DFT results

Within r2SCAN meta-GGA, Ba2SrAg3 (P4/mmm) is found to have a V_zz(Ba) of -1.79 ×10²¹ V/m², an asymmetry parameter of the electric field gradient at Ba of 0.00, a Ba quadrupolar coupling magnitude of 10.2 MHz, a highest Ba NQR frequency of 5.10 MHz, a V_zz(Sr) of 3.70 ×10²¹ V/m² and an asymmetry parameter of the electric field gradient at Sr of 0.00.

triclinic tin(II) thiocyanate (#2) was studied in r²SCAN+rVV10, where its V_zz(Sn) equals -17.2 ×10²¹ V/m² and its asymmetry parameter of the electric field gradient at Sn equals 0.09.

Within r2SCAN meta-GGA, monoclinic ZrTi₂Pd₄As₄ (#6) is found to have a V_zz(Zr) of -3.01 ×10²¹ V/m², an asymmetry parameter of the electric field gradient at Zr of 0.26, a Zr quadrupolar coupling magnitude of 12.8 MHz and a highest Zr NQR frequency of 3.79 MHz.

orthorhombic yttrium orthoaluminate (#62) was studied in r2SCAN meta-GGA, where its V_zz(Y) equals -6.84 ×10²¹ V/m², its asymmetry parameter of the electric field gradient at Y equals 0.32, its V_zz(Al) equals 0.35 ×10²¹ V/m², its asymmetry parameter of the electric field gradient at Al equals 0.53, its Al quadrupolar coupling magnitude equals 1.24 MHz and its highest Al NQR frequency equals 0.355 MHz.

tetragonal Sr₂Cu₄GeSb₃ (#115) was studied in r2SCAN meta-GGA, where its V_zz(Sr) equals 1.79 ×10²¹ V/m², its asymmetry parameter of the electric field gradient at Sr equals 0.30, its Sr quadrupolar coupling magnitude equals 13.2 MHz, its highest Sr NQR frequency equals 2.18 MHz, its V_zz(Ge) equals -17.0 ×10²¹ V/m² and its asymmetry parameter of the electric field gradient at Ge equals 0.00.

Sr2LaAl2O7 (I4/mmm) was studied in r2SCAN meta-GGA, where its V_zz(Sr) equals -2.21 ×10²¹ V/m², its asymmetry parameter of the electric field gradient at Sr equals 0.00, its Sr quadrupolar coupling magnitude equals 16.3 MHz, its highest Sr NQR frequency equals 2.71 MHz, its V_zz(La) equals -0.92 ×10²¹ V/m² and its asymmetry parameter of the electric field gradient at La equals 0.00.

Within r2SCAN meta-GGA, hexagonal Sc₃RhPt₂Ga₃ (#189) is found to have a V_zz(Ga) of 4.65 ×10²¹ V/m², an asymmetry parameter of the electric field gradient at Ga of 0.13, a Ga quadrupolar coupling magnitude of 19.2 MHz and a highest Ga NQR frequency of 9.63 MHz.

monoclinic C₆H₆Br₃N (#11) was studied in r²SCAN+rVV10, where its V_zz(N) equals 2.44 ×10²¹ V/m², its asymmetry parameter of the electric field gradient at N equals 0.62, its N quadrupolar coupling magnitude equals 1.21 MHz and its highest N NQR frequency equals 1.09 MHz.

Ac4N2S3 (Pnnm) was studied in r²SCAN+rVV10, where its V_zz(N) equals 0.87 ×10²¹ V/m², its asymmetry parameter of the electric field gradient at N equals 0.28, its N quadrupolar coupling magnitude equals 0.432 MHz and its highest N NQR frequency equals 0.354 MHz.

Within r²SCAN+rVV10, monoclinic ScZrTe₄ (#10) is found to have a V_zz(Sc) of -1.19 ×10²¹ V/m², an asymmetry parameter of the electric field gradient at Sc of 0.36, a Sc quadrupolar coupling magnitude of 6.35 MHz, a highest Sc NQR frequency of 1.34 MHz, a V_zz(Zr) of -2.81 ×10²¹ V/m² and an asymmetry parameter of the electric field gradient at Zr of 0.48.

Within r2SCAN meta-GGA, tetragonal Sc₂Mg₂Ag₃Zn (#115) is found to have a V_zz(Sc) of -0.31 ×10²¹ V/m², an asymmetry parameter of the electric field gradient at Sc of 0.84, a Sc quadrupolar coupling magnitude of 1.65 MHz, a highest Sc NQR frequency of 0.327 MHz, a V_zz(Mg) of 0.11 ×10²¹ V/m² and an asymmetry parameter of the electric field gradient at Mg of 0.95.

Within r2SCAN meta-GGA, LaSc2Pd4Zn (R-3m) is found to have a V_zz(La) of -2.63 ×10²¹ V/m², an asymmetry parameter of the electric field gradient at La of 0.00, a La quadrupolar coupling magnitude of 13.1 MHz, a highest La NQR frequency of 2.80 MHz, a V_zz(Sc) of 3.57 ×10²¹ V/m² and an asymmetry parameter of the electric field gradient at Sc of 0.00.